First-principles data

[HSE06 on r²SCAN geometries] amorphous In-Ga-Zn oxide (In:Ga:Zn = 4:1:1), O atom (bonded to 3 In and 1 Zn; 3.36 Å from the defect) at interstitial H (charge +1; as a hydroxyl; nearest metals In at 2.7 Å, In at 2.7 Å, In at 2.8 Å, In at 3.0 Å and In at 3.1 Å) (remark: such values missed their lab check; a learned potential made the glass; the structure isn't a minimum in HSE06; includes a lasting rearrangement of the glass): nuclear quadrupole coupling constant C_Q of ¹⁷O = -1.19 MHz
[HSE06 on r²SCAN geometries] a-In–Ga–Zn–O with cation ratio In:Ga:Zn = 1:1:4, O atom (bonded to 1 In, 1 Ga and 2 Zn at 1.84 to 2.38 Å) (the lower in coupling of 2 such), defect-free, quenched sample 2 (remark: such values missed their lab check; a learned potential made the glass): nuclear quadrupole coupling constant C_Q of ¹⁷O = 1.67 MHz
[HSE06 on r²SCAN geometries] In-Zn-O in the amorphous phase (In:Zn at. ratio 1:1), O atom (bonded to 3 In and 1 Zn; 3.27 Å from the defect) at interstitial H (charge -1; as a hydroxyl; nearest metals In at 2.6 Å, Zn at 2.6 Å, In at 2.6 Å, Zn at 2.7 Å and In at 2.9 Å) (remark: such values missed their lab check; a learned potential made the glass; it may ionize in a larger cell; metals trap two of the electrons, and in HSE06 such forms are almost never as stable as charge +1): nuclear quadrupole coupling constant C_Q of ¹⁷O = -1.88 MHz
[r²SCAN with semicore states] a-In–Ga–Zn–O with cation ratio In:Ga:Zn = 2:1:1, O atom (bonded to 3 In and 1 Zn at 1.99 to 2.34 Å), defect-free, quenched sample 7 (remark: such values missed their lab check; a learned potential made the glass): nuclear quadrupole coupling constant C_Q of ¹⁷O = 3.37 MHz
[DFT-r2SCAN] a-In–Ga–Zn–O with cation ratio In:Ga:Zn = 10:1:1, O atom (bonded to 4 In; 3.25 Å from the defect) at an O vacancy holding one H (charge -1; as H on metal; the missing O was bonded to 4 In; nearest metals In at 1.7 Å, In at 1.9 Å, In at 2.2 Å, In at 3.1 Å and In at 3.7 Å) (remark: such values missed their lab check; a learned potential made the glass; it may ionize in a larger cell; metals trap two of the electrons, and in HSE06 such forms are almost never as stable as charge +1): nuclear quadrupole coupling constant C_Q of ¹⁷O = -1.95 MHz, quadrupole asymmetry parameter η = 0.85
[LAK on r²SCAN geometries] amorphous In-Zn oxide (In:Zn = 5:1), O atom (bonded to 3 In and 1 Zn; 2.95 Å from the defect) at an O vacancy holding two H (charge +2; as one H on metal and a hydroxyl; the missing O was bonded to 3 In; nearest metals In at 2.1 Å, In at 2.1 Å, In at 2.3 Å, In at 3.4 Å and In at 3.6 Å) (remark: such values missed their lab check; a learned potential made the glass; includes a lasting rearrangement of the glass): nuclear quadrupole coupling constant C_Q of ¹⁷O = -2.74 MHz
[DFT-r2SCAN] InGaZnO4 (amorphous, low density, 5.24 g/cm³), O atom (bonded to 2 In and 1 Zn at 1.97 to 2.13 Å), defect-free, quenched sample 7 (remark: such values missed their lab check; a learned potential made the glass): nuclear quadrupole coupling constant C_Q of ¹⁷O = 4.33 MHz, quadrupole asymmetry parameter η = 0.33
[DFT-r2SCAN] Ga2O3 in the amorphous state, O atom (bonded to 3 Ga; 2.72 Å from the defect) at interstitial H (charge +1; as a hydroxyl; nearest metals Ga at 2.5 Å, Ga at 2.6 Å, Ga at 2.6 Å, Ga at 3.2 Å and Ga at 3.3 Å) (remark: such values missed their lab check; a learned potential made the glass): nuclear quadrupole coupling constant C_Q of ¹⁷O = 4.75 MHz, quadrupole asymmetry parameter η = 0.32